Simulation summary

Within optB88-vdW//r²SCAN+rVV10, HfCl4 adsorbed on a full inhibitor layer of benzoic acid (bound by PhCOOH + OH* → C7H5O2* + H2O; 5.0 per nm²) on a-HfO2 slab with 6.7 surface OH per nm² (simulation cell cross-section 1.19 nm²) (remark: not checked against measurements; one patch of a glass that a learned potential made) is found to have an energy of molecular adsorption, with negative values meaning bound of -0.57 eV.